First-principles data

compound, space group, case, method, remark, result
(101) tetragonal NbRu5Si4 surface, "P4/mmm, #123", film 8.6 angstroms in thickness, TM, -, vacuum work function 4.3 eV
monoclinic ZrGe2N4, "Cc, #9", "In_Zr, 25% In substitution", SCAN+rVV10, -, M_tot per cell 0.999 μB; largest local magnetic moment (spin contribution) 0.521 μB
(010) orthorhombic PdCu5Zn6 surface, "Cmmm, #65", film 11.4 angstroms in thickness, HISS, doubtful: it includes the strain energy of another functional's geometry, surface energy σ 1.4 J/m^2
corundum-type V2O3, R-3c, -, DFT-LDA, -, magnetic moment per atom 0.4 μ_B/atom